Formula, Space group, System, experimental value, Theory, Remark, EA [eV]
trigonal SrMg₂N₂ (11-20), P-3m1, 3.6 Å slab, -, DFT-HSE06, -, 2.34
Si₂N₂O (disilicon dinitride oxide), -, "slab model of the (110) surface, with a thickness of about 9 Å", -, DFT-PBE, -, 3.03
trigonal CaMgTe₂ (11-20), P3m1, 11.8 Å slab, -, DFT-PBEsol, -, 2.89
wurtzite tin carbide (11-20), -, "7.1 Å slab, dangling bonds saturated with H", -, DFT-PBEsol, -, 2.17
monoclinic InAlB₂Sb₄ (010), Cm, 6.1 Å slab, -, DFT-r2SCAN, -, 3.90
β-silicon nitride (0001), P6₃/m, 7.3 Å slab, Si3N4 (amorphous): electron affinity = 2.1 eV, RPBE, -, 3.74
monoclinic YNbO₄ (yttrium niobate), P2/c, "(001) facet, 10.5 Å slab", -, DFT-PBEsol, -, 3.66
HfO2, -, "(100) film, about 10 Å thick, with S for the outermost O", -, DFT-PBE, -, 4.57
tetragonal Mg₃Zn₂O₅ (110), I4/mmm, 8.5 Å slab, -, DFT-PBEsol, -, 2.95
orthorhombic CoNiF₄ (010), Cmmm, 6.7 Å slab, -, DFT-PBE, -, 5.96
Bi2O2Se, I4/mmm, "(101) surface, 7.4 Å film", -, r2SCAN+rVV10, -, 2.81
monoclinic Be₃ZnSTeSe₂ (010), Cm, 7.6 Å slab, -, r2SCAN+D4, -, 3.94
tetragonal barium peroxide (001), -, 6.8 Å slab, -, HSE06@PBE, -, 1.49
wurtzite indium nitride (10-10), -, 9.2 Å slab, InN (P63mc): electron affinity = 5.8 eV (approximate), DFT-PBEsol, -, 4.84
Al2PAs, R3m, "(11-20) surface, 7.9 Å film", -, DFT (LDA), -, 4.57
rhombohedral Al₂CS (11-20), R-3m, 6.4 Å slab, -, DFT-PBE, -, 4.23
AlSb (aluminum antimonide), -, "slab model of the (11-20) surface, ca. 11 Å thick, outermost antimony exchanged for arsenic", -, DFT (LDA), -, 4.21
SnGeO4, Cmmm, "(010) surface, 13.1 Å film", -, HSE06@PBE, -, 6.28
orthorhombic ZnSiN2, Pna21, "(100) surface, 7.9 Å film", -, DFT-PBEsol, -, 3.57
rhombohedral GaAl₄P₄As (11-20), R3m, 7.8 Å slab, -, DFT (LDA), -, 4.50
trigonal HfSn₃Se₈, P-3m1, "nanosheet, 2-layer stack", -, HSE06@PBE, -, 5.61
tetragonal Li₂PtF₆ (lithium hexafluoroplatinate(IV)), P4₂/mnm, "(001) facet, 9.2 Å slab", -, DFT-PBEsol, -, 4.54
ZnSnO3, C2/m, "(001) surface, 17.4 Å film", -, HSE06@PBE, -, 5.96
orthorhombic SnGeSSe, Pmc2₁, "nanosheet, 2-layer stack", -, DFT-PBE, doubtful, 4.05
CdSiP2, -, "(11-20) film, about 8 Å thick (on the ordered crystal's own axes), with As for the outermost P", -, DFT-HSE06, -, 4.32
orthorhombic RbAuO₂ (100), Cmcm, 4.7 Å slab, -, DFT-PBE, -, 1.54
FeSiO3, C2/c, "(001) surface, 9.9 Å film", -, DFT-PBE, -, 4.67
Y2GeI2, R-3m, "sheet, 2 layers", -, PBE+D3(BJ), -, 4.37
BN, -, sheet, -, DFT-PBEsol, -, 1.24
rhombohedral molybdenum disulphide, -, "nanosheet, 1 layer thick", MoS2 (P63/mmc): electron affinity = 4 eV, DFT-PBE, -, 4.25
silicon-I (110), -, "9.7 Å slab, dangling bonds saturated with H", -, DFT-HSE06, -, 3.39
GeTiO₃, -, "Li substituting for Ge (Li_Ge) in a sheet, substitution level 1/6", -, DFT-PBEsol, doubtful, 4.94